Within DFT-r2SCAN, the (11-20) surface of Zr3Ru4In in R-3m is found to have a surface energy of 2.17 J/m².
Th5PSe4 (31-2) in C2/m was studied in DFT-r2SCAN, where its surface energy equals 0.73 J/m².
Within DFT-r2SCAN, Y4Cu2AuSb8 (101) in I-42m is found to have a non-dissociative H2O adsorption energy with the r2SCAN functional of -1.01 eV.
LuWO4 in P2/c was studied in r2SCAN+U, where its calculated derivative of the energy gap with respect to ln V equals 0.35 eV, its hydrostatic pressure coefficient of Eg equals -2.0 meV per GPa, its calculated hydrostatic deformation potential of the lowest direct gap (dE_g^dir/dlnV) equals 0.45 eV and its relative increase in magnetic moments upon 1% volume expansion equals 0.12 %.
A Se interstitial in B-Nb2O5 was studied in r2SCAN, against HSE06's band edges, where its defect acceptor level above the valence band edge equals 3.78 eV and its deepest defect level measured from the nearest band edge equals 1.80 eV.
Within DFT-r2SCAN, Cs2FeO4 (001) in Pnma is found to have an ionization potential (IP) of 4.35 eV.
Within DFT-r2SCAN, CeRuGa2 in P2_1/m is found to have a bulk modulus B0 of 107 GPa.
MgGa2As2 in R-3m was studied in DFT-r2SCAN, where its modulus of elasticity in shear equals 39 GPa and its Young's modulus equals 98 GPa.
The (111) surface of TaOs3 in Pm-3m was studied in DFT-r2SCAN, where its vacuum work function equals 5.00 eV.
BeHgGe2As4 in I-4 was studied in DFT-r2SCAN, where its modulus of elasticity in shear equals 42 GPa and its Young's modulus equals 105 GPa.
The (120) surface of Mg3ZnS4 in Pmn21 was studied in DFT-r2SCAN, where its surface energy equals 0.58 J/m².
Within DFT-r2SCAN, ScZrN2 (110) in P4/mmm (remark: on (110), with the saddle 0.52 eV below the gas) is found to have a r2SCAN H2O(g) dissociative chemisorption barrier of 0.00 eV.
Nd2Ni12P7 in P-6 was studied in DFT-r2SCAN (remark: 4f moments left out), where its total magnetic moment per atom equals 0.00 μ_B/atom.
The (110) surface of Ta2Mo3 in I4/mmm was studied in DFT-r2SCAN (remark: on (110), O next to Mo and Ta, H to Mo), where its Ea(H2O* dissociation, r2SCAN) equals 0.32 eV and its ETS for H2O dissociation in r2SCAN equals -0.357 eV.
Within r2SCAN+rVV10, Pt3P2S8 in P-3m1 is found to have an average volume per atom of 23.6 Å³ per atom.
Within HSE06+D3, Sb3AsTe6 in P21/m is found to have an enthalpy of formation of -0.03 eV atom⁻¹.
CuTiF6 in P-1 was studied in r2SCAN+rVV10, where its modulus of elasticity in shear equals 27 GPa and its Young's modulus equals 65 GPa.
Within r2SCAN+rVV10, BaTl8 (10-1) in I4/mmm is found to have a surface energy of 0.53 J/m².
Within DFT-HSE06, Lu2ZrO5 in C2/c is found to have a calculated bandgap energy of 5.93 eV.
Within DFT-r2SCAN, ZnPbAsP in I2_12_12_1 is found to have a crystal density of 6.23 g cm⁻³, an energy relative to the most stable decomposition products of 122 meV/atom, a cohesion energy of 2.73 eV atom⁻¹ and a total DOS at the Fermi energy of 0.00 per eV per atom.
Within r2SCAN+rVV10, ZrAsS in P4/nmm is found to have an enthalpy of formation of -1.33 eV atom⁻¹.
Within r2SCAN+rVV10, ScTa2S6 in P-31m is found to have a bulk modulus B0 of 43 GPa.
Within DFT-r2SCAN, SrAl2Si2 in P-3m1 is found to have a calculated bandgap energy of 0.00 eV.
Cs2RbYBr6 in Fm-3m was studied in an estimate of Ce³⁺'s light (r2SCAN+U ΔSCF and a learned potential's force constants, scaled to measurement), where its estimated Ce³⁺ 5d–4f photoluminescence (PL) energy equals 3.42 eV.
Within HSE06, as a correction to r2SCAN+rVV10, Cu2MgGeSe4 (102) in I-42m is found to have an ionization potential from the HSE06 hybrid functional of 5.81 eV and an E_vac − EC (HSE06) of 4.55 eV.
Within DFT-r2SCAN, HfRhSi in Pnma is found to have a modulus of elasticity in shear of 108 GPa and a Young's modulus of 275 GPa.
Hg12Be3Se15S in P1 (without spin polarization) was studied in r2SCAN+rVV10, where its enthalpy of formation equals -0.31 eV atom⁻¹.
Cu7Ag in Fm-3m was studied in DFT-r2SCAN, where its crystal density equals 9.38 g cm⁻³, its energy relative to the most stable decomposition products equals 71 meV/atom, its cohesion energy equals 3.70 eV atom⁻¹ and its total DOS at the Fermi energy equals 0.28 per eV per atom.
Within DFT-r2SCAN, IrGa3 (110) in P4_2/n (remark: perhaps lowered by a distortion) is found to have a surface energy of 0.95 J/m².
Within DFT-r2SCAN, YPd2In2 (111) in P2_1/m is found to have a surface energy of 1.11 J/m².
Ga on Te's site in alpha-TeO2 in P41212 was studied in the study of a defect (r2SCAN, against HSE06's band edges), where its defect formation energy for a midgap Fermi level, minimized over the allowed atomic chemical potentials equals 1.38 eV.
BiSbSi2Te6 in R3 (orbitals: Bi Sb Si Te) was studied in r2SCAN+rVV10, where its relative Si-p weight at the valence band edge of the isolated layer equals 1 %, its Te s-projected share of the highest occupied states of the isolated monolayer equals 0.00 %, its relative Te-p weight at the valence band edge of the isolated layer equals 82 %, its monolayer CBM Bi(s) fraction equals 0.00 %, its proportion of bismuth p states at the bottom of the conduction band of a free-standing single layer equals 22 % and its monolayer CBM Sb(s) fraction equals 0.00 %.